Calculated properties

formula, space group, system, theory, surface energy per unit area [J/m^2]
KLaSnO4, P-421m, (001) surface, DFT (r2SCAN), 0.3
LaTiGe, I4/mmm, (001) surface, r2SCAN+rVV10, 0.7
(010) lithium magnesium orthophosphate surface, "Cmcm, #63", another cut of the same face, DFT (r2SCAN), 2.4
RbSrPd4, F-43m, (100) surface, DFT (LDA), 1.2
Zn2SnS4, I-4, (112) surface, r2SCAN+rVV10, 0.7
La2Ni2Cd, P4/mbm, "(100) surface, no spin", r2SCAN+rVV10, 1.3
TlCu2Se2, I4/mmm, (103) surface, DFT (PBE), 0.2
ThIr2, Fd-3m, "(100) surface, another cut", DFT (r2SCAN), 2.0